First-principles data

## Si3≡Si• dangling bond near the HfO₂/Si(001) interface, 0.7 Å into the Si from interface 2, the lower (001) face of Si against HfO2, total charge 0, reaction: among the atoms of Si-H + HCl, a step that breaks Si-H, O-H and Hf-Cl and forms Si-Cl, Hf-Cl, Hf-H and H-H
DFT (r2SCAN) results
remark: one path at one site in one model; not checked against measurements
initial-state energy E_IS referenced to the isolated neutral passivated dangling bond and HCl(g): -0.34 eV
energy of the final configuration relative to an isolated uncharged passivated centre and one HCl molecule in vacuum: -0.50 eV